When Cl at the Σ13 (431)[-111] symmetric tilt grain boundary in fcc Cu (substituting for Cu, 3.07 solute atoms per nm²) is calculated with r2SCAN, the minimum Cl-Cu internuclear distance is 2.29 Å, the Bader-analysis charge state of the chlorine solute (negative = electrons gained) is -0.62 e and the GB expansion along the plane normal, referenced to the clean GB is 0.23 Å.